Computed values

Task: estimate the PET-OMat-S (machine-learned potential) result for HfNb2WN4 (P-6m2).
Answer: bulk modulus B 320 GPa